According to AM05, ε-FeSi-type nickel monosilicide ([110] axis strained uniaxially by +1.5%) has a density of states within about 0.2 eV of the Fermi level of 0.323 states/eV per atom, an energy relative to the unstrained cell of 1.234 meV/atom and a uniaxial stress, positive in tension of 2.034 GPa.